First-principles data

* Na12Nb4O15(O2) (Cm, #8): DFT-r2SCAN depth of the self-trapped hole's level 2.54 eV, hole self-trapping energy 1.28 eV
* magnetoplumbite-type SrGa12O19: DFT-r2SCAN depth of the self-trapped hole's level 1.63 eV, hole self-trapping energy 0.57 eV